Calculated properties

According to r2SCAN+rVV10, triclinic C13H8N4O (P-1, #2) has an average electron effective mass of 2.50 m0.